Simulation summary

BLYP run on CsAsF4 in C2 finished: conduction-band effective mass = 1.41 m0
rVV10 run on CdI2-type silicon disulfide in P-3m1, No. 164, 2D slab, 2-layer slab finished: conduction-band effective mass = 0.29 m0
DFT-LDA run on rhombohedral lanthanum gallate in R-3c, No. 167 finished: conduction-band effective mass = 0.49 m0
r2SCAN meta-GGA run on Br1 Cu1 Ga2 S3 in P1, No. 1 finished: conduction-band effective mass = 0.26 m0
r2SCAN meta-GGA run on Ba2 O9 Pb1 Sc4 in R-3m, No. 166 finished: conduction-band effective mass = 0.57 m0
DFT (PBEsol) run on MgPbS2 in C2/m finished: conduction-band effective mass = 0.28 m0
r2SCAN+D4 run on Cs1 Sb1 Sr1 in P4/nmm, No. 129 finished: conduction-band effective mass = 0.25 m0
DFT (PBEsol) run on Li4 Nb5 O32 Ta7 in P1, No. 1 (remark: doubtful) finished: conduction-band effective mass = 2.88 m0